e + RuCl3(OH) → Cl + RuCl2(OH)+ + 2e (dissociative ionization, gas phase) | B2GP-PLYP-D3(BJ)//ωB97X-D3(BJ) (remark: not checked against measurements) | Eth (thermochemical, 0 K) 11.63 eV
amorphous indium gallium zinc oxide with an atomic ratio of In:Ga:Zn = 1:1:2, Zn atom (bonded to 4 O; 3.78 Å from the defect) at an O vacancy holding one H (charge +1; as H on metal; the missing O was bonded to 1 In, 1 Ga and 2 Zn; nearest metals Zn at 2.0 Å, Zn at 2.0 Å, In at 2.2 Å, Ga at 2.5 Å and Zn at 3.4 Å) | HSE06 on r2SCAN geometries (remark: such values missed their lab check; a learned potential made the glass) | ⁶⁷Zn quadrupole coupling constant (C_Q) -20.6 MHz
low-density amorphous InGaZnO4 (5.24 g/cm³), O atom (bonded to 1 In and 2 Zn; 2.63 Å from the defect) at interstitial H (charge -1; as a hydroxyl; nearest metals In at 2.4 Å, In at 2.5 Å, Zn at 2.6 Å, Zn at 2.8 Å and Ga at 3.1 Å) | DFT (r2SCAN) (remark: not checked against measurements; a learned potential made the glass; metals trap two of the electrons, and in HSE06 such forms are almost never as stable as charge +1; includes a lasting rearrangement of the glass; without the cell's charged background, about 0.2 eV higher per unit of positive charge; with the core hole its sign may differ) | O 1s BE shift (initial state only) vs. mean O BE of the defect-free film -0.54 eV | defect-induced initial-state shift in the O 1s binding energy of the same atom -0.31 eV
gaseous OsOCl4⁻, doublet, anion of: tetrachlorooxoosmium | ωB97X-D3(BJ) | zero-point energy 0.228 eV | min. harmonic vib. freq. 81 1/cm | max. harmonic vib. freq. 1057 1/cm
methyl-functionalized amorphous SiO2 (model of SiOCH) with 2.8 Si-CH3/nm² and 1.4 OH/nm², reaction O-H* + SiH3(NSi2H6) → O-SiH2(NSi2H6)* + H2, 1.45 nm² supercell | rev-vdW-DF2//r2SCAN+rVV10 (remark: not checked against measurements; one patch of a glass that a learned potential made; the slab may have a lower form) | adsorbed-product state energy with respect to the isolated reactants -1.42 eV | reaction energy to the fully separated products, referenced to the separated reactants -1.37 eV | energy required to desorb the gaseous product 0.05 eV
Si in place of Al at the 180° domain wall on (21-30) in wurtzite AlN, an IDB* with a kink every 2½ cells, whose step moves those kinks, charge +1, one defect per 82 Å² of wall | r2SCAN+rVV10 (remark: not checked against measurements; uncorrected for its images' field, which can attract the wall) | energy of attraction between the defect and the domain wall (negative if they repel) 0.094 eV | abs(E_domain 1 − E_domain 2) of the defect 0.000 eV
AlCl* on Al-terminated θ-CuAl2(001), surface cell area 1.46 nm² | r2SCAN+rVV10//rev-vdW-DF2 (remark: not checked against measurements; lies above a mixture of thinner and denser layers in rev-vdW-DF2) | mean energy of adsorption per adsorbed species at 5.5 nm⁻² (more negative = stronger binding, zero = unbound) -2.32 eV | mean energy of adsorption per adsorbed species at 6.8 nm⁻² (more negative = stronger binding, zero = unbound) -2.29 eV
gas-phase reaction SiCl3(CH2CH2CH3) + Si(O)(OSiH3)3 → SiCl3(CH2CHCH3) + Si(OH)(OSiH3)3, second reactant: a molecular model of a non-bridging oxygen, which is an Si-O radical; surface modeled: silica | ωB97M-V//ωB97X-D3(BJ) (remark: not checked against measurements; a lower saddle may exist) | activation enthalpy ΔH‡ at 298 K for the doublet pathway from isolated reactants -21.8 kJ/mol
Mn-doped Ir Σ5 (310)[001] symmetric tilt grain boundary (fcc), solute concentration at the boundary of 1 atom/0.94 nm² | DFT-PBEsol (remark: the same calculation in r2SCAN missed its lab check) | segregation energy at the preferred site with respect to the substitutional position in bulk Ir (negative = exothermic) 0.09 eV
w-GaN:Sc with Sc at 33.3% of cation sites, (0001) layer biaxially strained by -2%, one Ga32Sc16N48 quasirandom cell, no configurational averaging | r2SCAN+rVV10 | mean atomic charge of Ga from Bader analysis 1.65 e | mean atomic charge of Sc from Bader analysis 1.88 e | mean atomic charge of N from Bader analysis -1.72 e
TiSi2 (Fddd), Rh on the Si site | optB86b-vdW on r2SCAN geometries (remark: not checked against measurements) | defect formation energy of dissolved Rh, chemical potentials fixed by bulk Rh and bulk Si 0.92 eV
amorphous HfO2 with 6.7×10¹⁴ OH/cm², reaction [C2H2N3]* + Hf(NMe2)4 → NMe2* + [C2H2N3]Hf(NMe2)3* (Hf(NMe2)4 = tetrakis(dimethylamido)hafnium) at a full inhibitor layer of 1,2,4-triazole (bound by triazole + OH* → C2H2N3* + H2O; 4.2 per nm²), 1.19 nm² supercell | ωB97M-V//r2SCAN+rVV10 (remark: not checked against measurements; one patch of a glass that a learned potential made) | adsorbed-product state energy with respect to the isolated reactants -1.18 eV